Computed values

compound  case  theory  remark  result
gaseous B(OiPr)2  name: diisopropoxoboron  ωB97M-V//ωB97X-D3(BJ)  -  boron 2s content of the orbital vacated by vertical electron removal 34 %; boron 2p content of the orbital vacated by vertical electron removal 33 %; oxygen 2p content of the orbital vacated by vertical electron removal 20 %; contribution from outside the free atoms' occupied shells to the orbital emptied by vertical ionisation 9 %; r_rms (ionized orbital, vertical ionization) 1.5 Å
gaseous BCl(OEt)  name: chloro(ethoxo)boron  ωB97M-V//ωB97X-D3(BJ)  -  boron 2s content of the orbital vacated by vertical electron removal 33 %; boron 2p content of the orbital vacated by vertical electron removal 32 %; chlorine 3p content of the orbital vacated by vertical electron removal 16 %; oxygen 2p content of the orbital vacated by vertical electron removal 9 %; contribution from outside the free atoms' occupied shells to the orbital emptied by vertical ionisation 10 %; r_rms (ionized orbital, vertical ionization) 1.5 Å
gaseous BMe(AsH3)  name: (arsine)(methyl)boron  ωB97M-V//ωB97X-D3(BJ)  a ground state's spin is unsure  boron 2s content of the orbital vacated by vertical electron removal 36 %; boron 2p content of the orbital vacated by vertical electron removal 34 %; hydrogen 1s content of the orbital vacated by vertical electron removal 9 %; arsenic 4p content of the orbital vacated by vertical electron removal 6 %; carbon 2p content of the orbital vacated by vertical electron removal 5 %; contribution from outside the free atoms' occupied shells to the orbital emptied by vertical ionisation 4 %